Fe2Al3Si (space group Fd-3m) by DFT-PBEsol => formation energy per atom -0.47 eV per atom
CrW7B8 (space group C2) by DFT-PBEsol => N(E) within ~0.4 eV of EF 0.371 states/eV per atom, formation energy referenced to the I41/amd phases of CrB and WB 6.205 meV/atom
IrPdSi2 (0 1 0) surface (space group Pmc21), 18.2 Å film by DFT-PBEsol => N(E) within ~0.2 eV of EF 0.218 states/eV per atom
Nb3AsTe3 (space group P63/m), Se substituting for Te, 1 in 18 by DFT-HSE06 => N(E) within ~0.4 eV of EF 0.289 states/eV per atom
Ge9C (space group Cm), (010) surface, 3.9 Å film by DFT-HSE06 (remark: doubtful) => E_vac − E_CBM 4.36 eV
Pd3AuSn6 (space group R-3m) by DFT-r2SCAN => mean atomic volume 22.2 Å3/atom
Zn6S5Se (space group Cm), neutral H in an interstitial position (H(i)), 36-atom cell by vdW-DF2 (remark: doubtful: the moment doesn't fit the electron count, so bands are partly filled on this k-mesh) => net magnetic moment of the simulation cell (spin only) 0.889 Bohr magnetons, largest local spin magnetic moment μ_spin 0.219 Bohr magnetons
Fe3SnGe, slab cut parallel to the (10-11) plane, about 8 Å thick (on the ordered crystal's own axes) by DFT-PBEsol => net spin moment 1.07 μB per atom
Cr4ZnGaS8 (space group I-4m2), neutral Zn interstitial (Zn(i)), 28-atom cell, from the pure elements by MACE-MPA-0 (machine-learned potential) => E_f 1.77 eV
Sc6FeRu8Sn3 (space group P-31m), far pair by DFT-r2SCAN (remark: doubtful) => pairwise interaction energy ΔE_int (positive = repulsive) 0.075 eV
CuAlS2 (space group P-4m2), O substituting for S, 1 in 32 by SCAN+rVV10 (remark: doubtful: it includes the strain energy of another functional's geometry) => substitution energy E_sub -1.76 eV
YNiIn (10-10) surface (space group P-62m), 12.7 Å film by r²SCAN+rVV10 => theoretical band gap 0.00 eV
Be2Re, slab cut parallel to the (10-10) plane, about 11 Å thick, with Ga for the outermost Be by DFT-PBEsol => N(E) within ~0.2 eV of EF 0.436 states/eV per atom
V4Fe5Ga (1 1 0) surface (space group P4/mmm), 8.0 Å film by DFT-PBEsol => N(E) within ~0.2 eV of EF 0.671 states/eV per atom, largest local spin magnetic moment μ_spin 0.000 Bohr magnetons
fcc Pd (3 1 1) surface, 10.5 Å film by DFT-PBEsol => theoretical band gap 0.00 eV [measured: bulk Pd (Fm-3m): band gap 0 eV (a metal, no gap)]
AgTaO3 (space group R-3c), substitutional Zr impurity at the Ta site (ZrTa), 1 in 8 by DFT-HSE06 => theoretical width of the largest electronic gap close to EF 3.103 eV, theoretical electronic gap between occupied and empty levels 0.000 eV, largest local spin magnetic moment μ_spin 0.062 Bohr magnetons